Simulation summary

Crystal & Symmetry & System & Method & Remark & Result & experimental value \\
\hline
HfGeSi2O8 & Imm2 & +2% biaxial strain in the (001) plane, other dimensions held & PBEsol & - & hole mass (harmonic mean over directions) 1.656 m_e; energy relative to the unstrained cell 10.60 meV/atom; mean in-plane stress, positive in tension 8.754 GPa & - \\
cubic BaSrRuHfO$_6$ & F$\bar{4}$3m & - & HSEsol & - & calculated band gap 0.00 eV & - \\
AlVC2 & R3m & - & revPBE & doubtful & hole mass (harmonic mean over directions) 1.324 m_e & - \\
hexagonal NbMoCu$_6$ & P$\bar{6}$m2 & 8 GPa & PBEsol & - & density of states within about 0.2 eV of the Fermi level 0.855 states/eV per atom & - \\
orthorhombic GaAl$_2$P$_2$As & Imm2 & [001]–[100] shear strain: +4.5% & PBEsol & without LO-TO splitting & highest zone-center phonon frequency 437 cm-1 & - \\
cubic BaTiO3 & Pm-3m & - & GW (G0W0@PBE) & - & calculated band gap 3.03 eV & band gap = 3.41 eV (thermal gap from high-temperature equilibrium conductivity (above 600 C), conductivity minimum vs PO2) \\
rhombohedral Ge$_2$SiN$_4$ & R3m & (11$\bar{2}$0)-plane biaxial strain: +4.5%, cell clamped out of plane & PBEsol & doubtful & hole mass (harmonic mean over directions) 0.726 m_e & - \\
orthorhombic NaAgH$_2$O$_2$ & Pma2 & +1.2% (010) biaxial strain & PBEsol & - & mean electron effective mass 0.64 m_e & - \\
rhombohedral YLuO$_3$ & R$\bar{3}$c & - & r²SCAN & - & lowest optical phonon at the zone centre (negative if imaginary) -196.3 cm⁻¹ & - \\
trigonal K$_2$CoNiO$_4$ & P$\bar{3}$m1 & - & SevenNet-0 (machine-learned potential) & - & lowest optical phonon at the zone centre (negative if imaginary) 51.24 cm⁻¹ & - \\
cubic Li$_6$Fe$_2$Zn$_5$ & I$\bar{4}$3m & - & PBE & - & formation energy -0.08 eV/atom & - \\
lime (CaO) & - & - & revPBE+D3(BJ) & - & formation energy -3.09 eV/atom & formation enthalpy = -635.09 kJ/mol, or -3.2911 eV/atom (lime, 298 K, calorimetry) \\
trigonal AgCuAl & P3m1 & 6 GPa & LDA (VWN) & - & calculated band gap 0.00 eV & - \\
melilite-type Sr$_2$MgGe$_2$O$_7$ & - & -0.5% [001] uniaxial strain & rSCAN & doubtful & hole mass (harmonic mean over directions) 6.189 m_e & - \\
rhombohedral Y$_3$AlO$_6$ & R3 & - & PBEsol & - & lowest optical phonon at the zone centre (negative if imaginary) 159.7 cm⁻¹ & - \\
rhombohedral Sb$_2$Se$_2$Te & R$\bar{3}$m & +3% (0001) biaxial strain & MACE-MPA-0+D3(BJ) (machine-learned potential) & - & lowest optical phonon at the zone centre (negative if imaginary) 60.54 cm⁻¹ & - \\
HfZrC2 & P4/mmm & -4.5% uniaxial strain along [100], other dimensions held & PBEsol & - & density of states within about 0.2 eV of the Fermi level 0.137 states/eV per atom & - \\
cubic Li$_3$SbS$_4$ (lithium thioantimonate) & P$\bar{4}$3m & - & PBE & - & volume 29.4 Å³/atom & - \\
orthorhombic NaLiCu$_2$O$_2$ & Immm & - & PBEsol & - & formation energy -1.04 eV/atom & - \\
monoclinic TiWO$_5$ & Pm & -3.6% strain along the [001] axis, no transverse cell relaxation & PBE & - & calculated smallest direct gap 1.338 eV & - \\
Cu2SiO4 & I41/amd & +0.8% biaxial strain in the (001) plane & LDA & - & net magnetic moment 0.00 μB/atom & - \\
orthorhombic indium monosulfide & - & - & PBEsol & - & bulk modulus 33 GPa & - \\
Nd2CuO4 & I4/mmm & - & HSE06 & - & calculated band gap 0.00 eV & - \\
rhombohedral MgSnAs$_2$ & R3m & -0.75% [11$\bar{2}$0] uniaxial strain & PBEsol & - & lattice constant a 4.294 Å; lattice constant c 20.80 Å; density 4.419 g/cm³; mean distance to the nearest neighbour 2.580 Å; shortest distance from Mg to its first shell of neighbours 2.532 Å; longest distance from Mg to its first shell of neighbours 2.716 Å & - \\
MgAu2SnS4 & I-4 & - & PBE & - & volume 24.2 Å³/atom & - \\
orthorhombic Cu$_2$FeSn & Amm2 & - & PBE & - & net magnetic moment 0.58 μB/atom & - \\
trigonal ordered AlP$_{0.5}$As$_{0.5}$ & P3m1 & -4.5% (11$\bar{2}$0) biaxial strain & PBE+D3 & - & volume 20.7 Å³/atom & - \\
tetragonal ordered Sn$_{0.5}$Si$_{0.5}$O$_2$ & I4$_1$md & - & PBE & - & mean electronic relative permittivity 4.071; long-wavelength refractive index (mean over directions) 2.018; birefringence (extraordinary less ordinary index) 0.083 & - \\
rhombohedral MoRh & R$\bar{3}$m & - & PBEsol & - & density of states within about 0.2 eV of the Fermi level 0.892 states/eV per atom; mean Fermi velocity 6.061 10⁵ m/s & - \\
HfSi5N8 & I-4 & - & PET-MAD-S 1.6 (machine-learned potential) & - & elastic constant C44 138.5 GPa & - \\
YScO3 & P3m1 & - & HSE06 & - & calculated band gap 5.23 eV & YScO3 (phase not stated): band gap = 5.8 eV (film, co-sputtered on Ge) \\
tetragonal CuBiOTe & P4/nmm & (001)-plane biaxial strain: +1%, cell clamped out of plane & r²SCAN & - & energy relative to the unstrained cell 2.028 meV/atom; mean in-plane stress, positive in tension 1.770 GPa & - \\